Simulation summary

| formula | space group | system | method | substitutional energy [eV] |
|---|---|---|---|---|
| monoclinic DyCu₄Al₈ | C2/m, No. 12 | palladium substituting for copper (Pd_Cu), 1-in-8 replacement | PET-OMat-S (machine-learned potential) | -1.5 |